Simulation summary

Within r2SCAN, SrAg8Ga4 (I4/mmm, #139) is found to have a reflectance at 450 nm of 71 %, a reflectance at 550 nm of 74 %, a reflectance at 633 nm of 74 % and a reflectance at 650 nm of 74 %.

La2Rh3PdIn2 (P3m1, #156) was studied in r2SCAN, where its reflectance at 450 nm equals 52 %, its reflectance at 550 nm equals 53 %, its reflectance at 633 nm equals 52 % and its reflectance at 650 nm equals 52 %.

Na2Au (I4/mcm, #140) was studied in r2SCAN, where its reflectance at 450 nm equals 64 %, its reflectance at 550 nm equals 77 %, its reflectance at 633 nm equals 82 % and its reflectance at 650 nm equals 82 %.

Within r2SCAN, TiNbB3 (Cmcm, #63) is found to have a reflectance at 450 nm of 49 %, a reflectance at 550 nm of 52 %, a reflectance at 633 nm of 52 % and a reflectance at 650 nm of 53 %.